Computed values

Formula & Symmetry & System & Functional & Result \\
\hline
hexagonal NaCaLuH6 & P-6, No. 174 & biaxially strained by -1.5% in the (0001) plane & PET-OMat-S (machine-learned potential) & energy relative to the unstrained cell 1.728 meV/atom; mean in-plane stress, positive in tension -1.702 GPa \\
rhombohedral ordered Cd0.25Zn0.75Te & R3m, No. 160 & +1.5% uniaxial deformation along [11-20] & DFT (PBEsol) & energy relative to the unstrained cell 1.130 meV/atom; uniaxial stress, positive in tension 0.816 GPa \\
Ca2LaNbO6 & R3 & +1% biaxial strain in the (0001) plane & MACE-MPA-0 (machine-learned potential) & energy relative to the unstrained cell 2.015 meV/atom; mean in-plane stress, positive in tension 2.162 GPa \\
wurtzite gallium phosphide & - & biaxially strained by +1.5% in the (11-20) plane & GFN1-xTB (tight binding) & energy relative to the unstrained cell 4.416 meV/atom; mean in-plane stress, positive in tension 2.070 GPa \\
LiNbO3-type lithium tantalate & - & +3% uniaxial deformation along [0001] & DFT-LDA & energy relative to the unstrained cell 6.359 meV/atom; uniaxial stress, positive in tension 7.100 GPa \\
monoclinic In3GaTeS3 & Pm, No. 6 & biaxially strained by +1.5% in the (001) plane, cell otherwise fixed & DFT (r2SCAN) & energy relative to the unstrained cell 1.826 meV/atom; mean in-plane stress, positive in tension 0.712 GPa \\
cubic CaAgRhH6 & F-43m, No. 216 & -0.75% uniaxial deformation along [001] & vdW-DF2 & energy relative to the unstrained cell 0.136 meV/atom; uniaxial stress, positive in tension -0.435 GPa \\
monoclinic yttrium pentaphosphide & P21/m, No. 11 & +0.8% uniaxial deformation along [010] & DFT (r2SCAN) & energy relative to the unstrained cell 0.644 meV/atom; uniaxial stress, positive in tension 1.262 GPa \\
trigonal RhPtNiAl3 & P3m1, No. 156 & biaxially strained by -4.5% in the (0001) plane & MACE-MPA-0 (machine-learned potential) & energy relative to the unstrained cell 58.74 meV/atom; mean in-plane stress, positive in tension -15.79 GPa \\
monoclinic SbSeCl & C2/m, No. 12 & biaxially strained by +3% in the (100) plane, cell otherwise fixed & rVV10 & energy relative to the unstrained cell 8.528 meV/atom; mean in-plane stress, positive in tension 1.495 GPa \\
K2SeI4 & I4/mmm & +1.12% shear strain between [001] and [110] & r2SCAN-L & energy relative to the unstrained cell 0.071 meV/atom; shear stress 0.042 GPa \\
CsRb2KS2 & P-4m2 & +2.4% uniaxial strain along [100] & rev-vdW-DF2 & energy relative to the unstrained cell 1.080 meV/atom; uniaxial stress, positive in tension 0.395 GPa \\